ordered In0.5Ga0.5Se (space group Pm, no. 6), 2D sheet, 2 layers by PBE+D3(BJ) -> ionization energy 5.5 eV
Bi3SbTe6 (space group Pm), sheet, 1 layer by HSE06@PBE -> ionization energy 5.5 eV
CdHgZnTe3 (space group Imm2, no. 44), (100)-oriented surface, 6.7 Å film by HSE06@PBE -> ionization energy 5.5 eV
alpha-sodium metavanadate, (001)-oriented surface, 5.5 Å film by PBEsol -> ionization energy 7.4 eV